First-principles data

compound & symmetry & system & theory & C-site substitutional solution enthalpy of Br [eV] & enthalpy of solution of Br substituting for C at the solubility limit [eV] & volume change per Br atom substituting for C [Å^3] \\
\hline
ZrTa3C4 & I4/mmm & Br at infinite dilution & DFT-r2SCAN & 3.98 & 5.62 & 16.6 \\
Ti3SiC2 & P63/mmc & dilute Br solute & DFT-r2SCAN & 3.14 & 4.81 & 12.9 \\
TiNb2C3 & C2/m & dilute Br solute & DFT-r2SCAN & 3.54 & 4.81 & 15.8 \\
TiMoC2 & R-3m & Br at infinite dilution & DFT-r2SCAN & 2.78 & 4.16 & 17.2 \\